With r²SCAN+rVV10, we obtain for the MoF₆ adsorption complex on clean Pt(111) (0.94 intact molecules per nm²) a shortest bond from adsorbate F to surface Pt of 2.61 Å and a largest change in Mo-F bond length on adsorption of 0.039 Å.